Compound & Space group & Functional & Alloy formation enthalpy from the F222 parent compounds Sr4SiGeO8 and Ca4SiGeO8 [meV atom⁻¹] \\
\hline
Sr3CaSiGeO8 & C2 & BLYP+D3(BJ) & 9.250 \\